{"formula": "amorphous Si₃N₄ with 4.3 NH₂ and 4.3 NH per 100 Å² versus amorphous SiO₂ with 4.1 OH per 100 Å²", "case": "initial uptake of bis(cyclopentadienyl)dihydridomolybdenum with no inhibitor, at 10 Pa precursor", "xc": "transition-state theory on optB88-vdW//r2SCAN+rVV10 (no better than guessing on published processes)", "remark": "r2SCAN+rVV10 missed its lab check on sticking probabilities; first steps on ideal surfaces, not a film's selectivity; one patch of a glass that a learned potential made; the slab has a lower form; this approach missed its lab check on selectivity; uptake on SiO2 may be too high", "log10[uptake rate on Si₃N₄ / uptake rate on SiO₂] at 350 °C": -11.0}